{"formula": "Hf2SnGeO8", "sg": "C222", "xc": "r²SCAN", "mean electronic relative permittivity": 3.875, "long-wavelength refractive index (mean over directions)": 1.968}
{"formula": "Cd3SSeTe", "sg": "No. 156", "xc": "PBEsol", "density [g/cm³]": 6.961, "mean distance to the nearest neighbour [Å]": 2.798, "lattice constant a [Å]": 3.987, "lattice constant c [Å]": 9.981, "mean distance from the Cd site to its first shell of neighbours [Å]": 2.848}
{"formula": "methane", "sg": "No. 217", "case": "pressurized to 0.5 GPa", "xc": "HSE06+D3", "remark": "doubtful: the pseudopotential, basis or grid may have caused an error", "density [g/cm³]": 0.626}
{"formula": "SnSrF6", "sg": "No. 149", "xc": "SevenNet-l3i5 (machine-learned potential)", "elastic constant C44 [GPa]": 29.31, "Poisson's ratio (Hill average)": 0.284, "longitudinal speed of sound in a polycrystal [km/s]": 3.346, "transverse speed of sound in a polycrystal [km/s]": 1.837, "elastic Debye temperature [K]": 232.4}
{"formula": "RuW4Ta", "sg": "No. 164", "xc": "HSE06", "lowest optical phonon at the zone centre (negative if imaginary) [cm⁻¹]": 115.5}
{"formula": "SnAg2Sb2", "sg": "No. 166", "xc": "rSCAN", "density of states within about 0.2 eV of the Fermi level [states/eV per atom]": 0.469}
{"formula": "CrV3Ta2", "sg": "No. 166", "case": "constrained to the Zr2V3Cr lattice", "xc": "HSE12s", "density of states within about 0.2 eV of the Fermi level [states/eV per atom]": 0.491}
{"formula": "CdAg2SiSeTe3", "sg": "No. 8", "xc": "PBEsol", "elastic Debye temperature [K]": 173.9}